DFT results

crystal & space group & theory & formation energy per atom [eV atom⁻¹] \\
\hline
Rh2ScFe3O9 & No. 193 & r2SCAN+U & -1.8 \\
Co4RhPt3 & P4/mmm & DFT (r2SCAN) & -0.1 \\
CoY4Si2 & No. 147 & DFT (r2SCAN) & -0.6 \\
Zn2InO4 & C2/m & DFT (r2SCAN) & -1.5 \\
MgNb2RuSe6 & P-1 & r2SCAN+rVV10 & -1.0 \\
WMg3P4 & No. 15 & r2SCAN+rVV10 & -0.4 \\
B3NO6 & No. 5 & DFT (r2SCAN) & -1.9 \\
TlFeO4C & No. 189 & r2SCAN+U & -1.4 \\